DFT results

a Ge vacancy near the interface of SiO2 on relaxed Si0.25Ge0.75(001), 6.1 Å into the Si0.25Ge0.75 from interface 2, at a site bonded to 3 Ge + 1 Si / HSE06 (remark: one site in one model; a nearby site is lower; a lower state of another sort isn't counted; this method missed its lab check) / transition level above valence band of Si0.25Ge0.75 (-1/-2): 0.61 eV / transition level below conduction band of Si0.25Ge0.75 (-1/-2): 0.22 eV / transition level above valence band of amorphous SiO2 (-1/-2): 4.98 eV / transition level below conduction band of amorphous SiO2 (-1/-2): 2.49 eV / transition level above valence band of Si0.25Ge0.75 (-2/-3): 0.80 eV / transition level below conduction band of Si0.25Ge0.75 (-2/-3): 0.03 eV